DFT results

[RPBE on r2SCAN geometries] additional yttrium atom in the amorphous Ni55W45 matrix, inserted into the largest voids, then relaxed, average over sites (remark: not checked against measurements; a learned potential made the glass; other atoms move most in some hops): E_sol(TS) of the lowest-barrier hop, ref. bulk Y = 2.86 eV